Simulation summary

the reaction NiCp(NO)* → Ni(NO)* + (Cp)* on Ni/Si-terminated NiSi(111) precovered with 2.6 H per nm², 1.16 nm² cell by rev-vdW-DF2 (remark: DFT didn't follow the whole path) → Ni–C distance in the transition state, breaking bond 2.10 angstrom, absolute value of the transition-state imaginary frequency, frozen slab 51 cm-1, Bader charge on the adsorbate in the transition state (net) -1.94 e, ZPE correction to E_a,fwd -0.06 eV
reaction Ni(CH2CHCH2)(Cp)* → Ni(Cp)* + CH2CHCH2* on Ni-terminated δ-Ni2Si(100) (axes b < a < c) precovered with 4.8 I per nm², 1.05 nm² surface supercell by rev-vdW-DF2 (remark: a lower path may have been missed; DFT didn't follow the whole path) → Ni–C distance in the transition state, breaking bond 2.50 angstrom, absolute value of the transition-state imaginary frequency, frozen slab 31 cm-1, Bader charge on the adsorbate in the transition state (net) -0.23 e, ZPE correction to E_a,fwd -0.06 eV